Simulation summary

Formula & Space group & Case & Functional & V/N [Å³/atom] \\
\hline
monoclinic Co6Pd & #12 & (100) biaxial strain, ε = -2% & DFT-PBEsol & 10.9 \\
tetragonal Fe7Co4Ni3 & #123 & under uniaxial strain of -0.75% in the [001] direction & CHGNet 0.3.0 (machine-learned potential) & 11.4 \\